At the DFT-r2SCAN level, Ni2Cu8Zn (C2/m) shows an imaginary part of the interband dielectric function at 0.5 eV of 29, an imaginary part of the interband dielectric function at 0.75 eV of 13, an imaginary part of the interband dielectric function at 1 eV of 16, an imaginary part of the interband dielectric function at 1.25 eV of 18, an imaginary part of the interband dielectric function at 1.5 eV of 19 and an imaginary part of the interband dielectric function at 2 eV of 15.

According to DFT-r2SCAN, Y3ScAu4 (P4/mmm) has an imaginary part of the interband dielectric function at 0.5 eV of 66, an imaginary part of the interband dielectric function at 0.75 eV of 49, an imaginary part of the interband dielectric function at 1 eV of 24, an imaginary part of the interband dielectric function at 1.25 eV of 9.8, an imaginary part of the interband dielectric function at 1.5 eV of 6.5 and an imaginary part of the interband dielectric function at 2 eV of 5.8.

According to DFT-r2SCAN, MnCoB2 (Pmc21) has an imaginary part of the interband dielectric function at 0.5 eV of 39, an imaginary part of the interband dielectric function at 0.75 eV of 36, an imaginary part of the interband dielectric function at 1 eV of 38, an imaginary part of the interband dielectric function at 1.25 eV of 37, an imaginary part of the interband dielectric function at 1.5 eV of 34 and an imaginary part of the interband dielectric function at 2 eV of 25.

According to DFT-r2SCAN, Mg5RhPt4 (P4/mmm) has an imaginary part of the interband dielectric function at 0.5 eV of 97, an imaginary part of the interband dielectric function at 0.75 eV of 57, an imaginary part of the interband dielectric function at 1 eV of 36, an imaginary part of the interband dielectric function at 1.25 eV of 28, an imaginary part of the interband dielectric function at 1.5 eV of 23 and an imaginary part of the interband dielectric function at 2 eV of 15.

At the DFT-r2SCAN level, Ni5ZnAl2 (I4/mmm) shows an imaginary part of the interband dielectric function at 0.5 eV of 82, an imaginary part of the interband dielectric function at 0.75 eV of 49, an imaginary part of the interband dielectric function at 1 eV of 31, an imaginary part of the interband dielectric function at 1.25 eV of 20, an imaginary part of the interband dielectric function at 1.5 eV of 19 and an imaginary part of the interband dielectric function at 2 eV of 17.

At the DFT-r2SCAN level, Zr2TeSe2 (C2/c) shows an imaginary part of the interband dielectric function at 3 eV of 11 and an imaginary part of the interband dielectric function at 5 eV of 7.3.

At the DFT-r2SCAN level, Ba2PtGaAl2 (P4mm) shows an imaginary part of the interband dielectric function at 0.5 eV of 43, an imaginary part of the interband dielectric function at 0.75 eV of 27, an imaginary part of the interband dielectric function at 1 eV of 20, an imaginary part of the interband dielectric function at 1.25 eV of 24, an imaginary part of the interband dielectric function at 1.5 eV of 25 and an imaginary part of the interband dielectric function at 2 eV of 17.

At the r2SCAN+rVV10 level, BaMgBiSb (I4/mmm) shows an imaginary part of the interband dielectric function at 3 eV of 11 and an imaginary part of the interband dielectric function at 5 eV of 8.9.

At the r2SCAN+rVV10 level, La6SiP2Se3 (C2/m) shows an imaginary part of the interband dielectric function at 3 eV of 7.1 and an imaginary part of the interband dielectric function at 5 eV of 7.7.

At the r2SCAN+rVV10 level, AgSe4 (P21/c) shows an imaginary part of the interband dielectric function at 3 eV of 3.7 and an imaginary part of the interband dielectric function at 5 eV of 6.2.

According to DFT-r2SCAN, Al (I4/mmm) has an imaginary part of the interband dielectric function at 3 eV of 3.9 and an imaginary part of the interband dielectric function at 5 eV of 0.94.

At the DFT-r2SCAN level, Y2Pd4Ga3Ge (P-4m2) shows an imaginary part of the interband dielectric function at 0.5 eV of 86, an imaginary part of the interband dielectric function at 0.75 eV of 65, an imaginary part of the interband dielectric function at 1 eV of 42, an imaginary part of the interband dielectric function at 1.25 eV of 27, an imaginary part of the interband dielectric function at 1.5 eV of 21 and an imaginary part of the interband dielectric function at 2 eV of 12.